Crystal, Symmetry, System, Functional, Remark, Result
W2CoB2, Immm, -, r²SCAN with spin–orbit coupling, not checked against measurements, "specific Sharvin conductance, (111) plane 0.701 ×10¹⁵ S/m²; ballistic conductance per area, mean over all planes 0.682 ×10¹⁵ S/m²"
HfZrO4, Pc, "N on O's site next to a vacancy of O, an ordered alloy, in its lowest form at each charge", DD-r²SCAN, the supercell may bias an open shell's anisotropy; not checked against measurements, "P_min (q = 0), lowest principal value of the elastic dipole tensor Pij (P > 0 for expansion) -3.2 eV; median of the three elastic dipole tensor eigenvalues for the defect with charge 0 (positive when the crystal tends to expand) 0.9 eV; largest principal value of the elastic dipole tensor in charge state 0 (positive for lattice expansion) 4.5 eV"
Si, Fd-3m, "ordered alloy with B on 1 of 8 Si sites, neutral Si7B cell of symmetry P-43m", DFT (PBEsol), -, average lattice parameter a referred to the host unit cell 5.231 Å
amorphous In-Ga-Zn oxide (In:Ga:Zn = 10:1:1), -, "O atom (bonded to 4 In at 2.15 to 2.42 Å), defect-free, quenched sample 1", LAK on r²SCAN geometries, such values missed their lab check; a learned potential made the glass, ¹⁷O C_Q -3.17 MHz
"SiMeCl3 adsorbed on hydroxylated monoclinic ZrO2(-111), with 4.5 bridging OH per nm²", -, 0.75 intact molecules per nm², r²SCAN+rVV10, "partly dissociated, with a bond stretched by over 18%; at best metastable, as a reacted form is lower in r2SCAN+rVV10; a bond of the surface opens", surface preparation energy (distortion to the adsorption geometry) 3.35 eV; deformation energy of the adsorbate 5.18 eV; adsorbate-surface interaction energy relative to the deformed fragments -10.34 eV; non-local dispersion part of the adsorption energy -0.60 eV
gaseous NbF4, -, name: niobium tetrafluoride, ωB97M-V//ωB97X-D3(BJ), -, energy of the relaxed cation relative to the cation at the neutral geometry -0.87 eV
Fe + Te system (two neutral atoms in free space), -, "different orbitals for different spins, lowest state found", scalar-relativistic r²SCAN, -, ⟨S²⟩ at 2.2 Å 6.06
SiF2CH3* → CH3* + SiF2* on hex. MoSi2(10-11) (Si-term.), -, -, r²SCAN+rVV10//rev-vdW-DF2, the same calculation in rev-vdW-DF2 missed its lab check, activation energy from the adsorbed reactant 0.46 eV